Simulation summary

Within r2SCAN, ordered Pd<sub>3</sub>Ga<sub>0.75</sub>Al<sub>0.25</sub> [P4/mmm] is found to have an electrons per atom (filled shells, Al 3p) of 1.9 and a band centre from the Fermi level (filled shells, Al 3p) of -3.91 eV.
Within r2SCAN, Cs<sub>2</sub>Mo<sub>3</sub>O<sub>9</sub>(SeO<sub>3</sub>) [P6<sub>3</sub>] is found to have an electrons per atom (filled shells, O 2p) of 4.8 and a band centre from the valence band top (filled shells, O 2p) of -2.33 eV.
C<sub>7</sub>H<sub>6</sub>Cl<sub>4</sub>N<sub>2</sub>O<sub>2</sub> [Cc] was studied in r2SCAN+rVV10 shifted to the HSE06 gap, where its refractive index at long wavelengths equals 1.75, its electronic permittivity equals 3.07, its refractive index at 589 nm equals 1.79, its birefringence at long wavelengths equals 0.264, its birefringence at 589 nm equals 0.304 and its Abbe number equals 23.
Cs<sub>3</sub>UNp<sub>2</sub>Se<sub>6</sub> [C2/m] was studied in r2SCAN+rVV10, where its other spins edge below the valence band top equals 2.19 eV and its other spins edge above the conduction band bottom equals 0.39 eV.